Simulation summary

PBEsol on r²SCAN geometries predicts that dissolved Mo in RuAl [Pm-3m] (rich limits set by the pure elements or spontaneous vacancies, ignoring other compounds) (remark: the same calculation in r2SCAN missed its lab check; this route is in doubt) has an activation energy for Ru-vacancy-mediated diffusion at equilibrium under Ru-rich conditions, referenced to the most stable site of 5.87 eV, a Q (V_Al mechanism, equilibrium, Ru-rich, from the most stable site) of 6.58 eV, a Q (V_Ru mechanism, equilibrium, Al-rich, from the most stable site) of 2.78 eV and an activation energy for Al-vacancy-mediated diffusion at equilibrium under Al-rich conditions, referenced to the most stable site of 8.49 eV.